| formula | space group | system | theory | remark | result | measured |
|---|---|---|---|---|---|---|
| monoclinic C6H8As2 | P21/c, monoclinic | - | rVV10 | - | volume 10.8 Å³ per atom | - |
| orthorhombic BaPb3S4 | Cmmm, orthorhombic | - | GGA-PBEsol | - | wavenumber of the lowest-lying optical phonon at the Brillouin zone centre (negative if imaginary) -53.66 1/cm | - |
| monoclinic GaAlN2 | Cm, monoclinic | (001) in-plane biaxial strain of -2.4%, no out-of-plane cell relaxation | r²SCAN | - | average nearest-neighbor distance 1.874 Å; minimum first-shell coordination distance d_min of Al 1.856 Å; maximum first-shell Al–neighbour separation r_max 1.878 Å | - |
| trigonal K2ZnCoH6 | P-3m1, trigonal | - | PBEsol+DMFT | - | highest long-lived on-site d-electron moment in the paramagnetic (PM) phase 0.328 μ_B; instantaneous d-shell moment (maximum over sites) 1.265 μ_B; quasiparticle mass enhancement 1.414 | - |
| antiperovskite Sc3InN | Pm-3m | +1.5% uniaxial strain along [001] | r²SCAN | - | near-Fermi-level density of states (DOS, window half-width ≈ 0.2 eV) 0.487 states/eV per atom; strain energy E_s 2.351 meV per atom; uniaxial stress (+ tensile, − compressive) 2.890 GPa | - |
| tetragonal MgZrF6 (magnesium hexafluorozirconate) | P4/mmm, tetragonal | - | HSE | - | computed smallest direct gap 2.296 eV | - |
| monoclinic FePt2Pd6 | C2/m, monoclinic | - | MACE-MPA-0 (machine-learned potential) | - | volume 15.1 Å³ per atom | - |
| rhombohedral CaP2GeO6 | R-3, rhombohedral | - | AM05 | doubtful: the cell's symmetry or starting geometry may have kept it from a lower structure | volume 13.5 Å³ per atom | - |
| rhombohedral Al7Sb5As2 | R3m, rhombohedral | at 3 GPa | Hartree-Fock | - | computed smallest direct gap 6.683 eV | - |
| orthorhombic C2Cl4N3P | Cmcm, orthorhombic | - | DFT-LDA | - | volume 16.6 Å³ per atom | - |
| SO4 | C2/c | - | rVV10 | - | maximum atom-resolved spin moment 0.406 μ_B | - |
| monoclinic FePS | P21/c, monoclinic | - | PET-OMat-S (machine-learned potential) | - | volume 13.2 Å³ per atom | - |
| monoclinic Mo5Ag3 | C2/m, monoclinic | - | WC | - | ΔE_f 0.51 eV per atom | - |
| tetragonal Ni2MnGa | I4/mmm, tetragonal | - | DFT-LDA | - | near-Fermi-level density of states (DOS, window half-width ≈ 0.2 eV) 0.638 states/eV per atom; Fermi-surface average of v_F 3.087 10⁵ m/s; spin polarisation of the electronic states near the Fermi level -21.84 %; maximum atom-resolved spin moment 2.917 μ_B; magnetocrystalline anisotropy energy (MAE, easy axis positive) -0.171 meV per atom; uniaxial magnetocrystalline anisotropy constant K_u (positive for easy axis) -2.450 MJ/m³ | Ni2MnGa (L2_1, Fm-3m): ordered moment = 2.74 μB (for Mn, extrapolated to 0 K, polarised neutron scattering); Ni2MnGa (martensite): magnetic anisotropy constant = 0.117 MJ/m³ (single crystal, uniaxial constant Ku, martensite phase) |
| CaPbY4O8 | F-43m | - | MS1 | - | electron effective mass m* 0.70 m₀ | - |
| YTi2S4I | P4/mmm | -2% biaxial strain in the (001) plane | r²SCAN | - | volume 25.2 Å³ per atom | - |